According to r²SCAN ΔSCF on r²SCAN+rVV10 geometries, a C atom (in C2H5Cl3Mo; bonded to 2 H, C and Mo) of the adsorbed product of the step O-MoCl4* + BEt3 → O-MoEtCl3* + BEt2Cl (earlier: MoCl5 binds at O-H and loses Cl as HCl) on silanol-terminated SiO<sub>2</sub> (α-cristobalite, (101) face) with 4.9 single ≡Si–OH sites per nm² (coverage 0.61 × 10¹⁴ cm⁻²) (remark: not checked against measurements; the product may have lower forms) has a core-level C 1s binding-energy shift (relative to C bonded to 3 H and C in gaseous BEt3) of -0.42 eV, an initial-state part of the C 1s shift (relative to C bonded to 3 H and C in gaseous BEt3) of 1.39 eV and a final-state (screening) part of the C 1s shift (relative to C bonded to 3 H and C in gaseous BEt3) of -1.81 eV.
According to PBEsol ΔSCF on r²SCAN+rVV10 geometries, a C atom (in C3H9Si; bonded to 3 H and Si; one of 3 alike) of the adsorbed product of the step O-H* + SiMe3(NMe2) → O-SiMe3* + HNMe2 on OH/Si(111) (1 ML, atop) (coverage 0.87 × 10¹⁴ cm⁻²) (remark: not checked against measurements; an idealized termination; the product may have lower forms) has a ΔBE(C 1s) vs. C bonded to 3 H and 1 Si in Me3SiNMe2(g) of -1.21 eV.
At the PBEsol ΔSCF on r²SCAN+rVV10 geometries level, a C atom (in C10H31N5Ta; bonded to 3 H and N; one of 10 alike) of reacted Ta(NMe2)5 (turned into C10H31N5Ta (with H from the slab, on Ga and O)) on InGaZnO<sub>4</sub> (amorphous, 6.9 surface OH per nm²) (coverage 0.86 × 10¹⁴ cm⁻²) (remark: not checked against measurements; one small patch, and a learned potential made the glass; the surface is metastable, as it has a lower form; other products may be lower) shows a core-level C 1s binding-energy shift (relative to C bonded to 3 H and N in gaseous Ta(NMe2)5) of -0.04 eV.
At the PBEsol ΔSCF on r²SCAN+rVV10 geometries level, a C atom (bonded to H, 2 C and Co; one of 5 alike) of intact adsorbed CoCp(CO)2 on clean Si-Co-Si trilayer-terminated CoSi<sub>2</sub>(111) (coverage 0.91 × 10¹⁴ cm⁻²) (remark: not checked against measurements; partly dissociated, with a bond stretched by over 18%) shows a core-level C 1s binding-energy shift (relative to C bonded to H, 2 C and Co in gaseous CoCp(CO)2, after adding the adsorbate-free surface's work function) of -0.97 eV.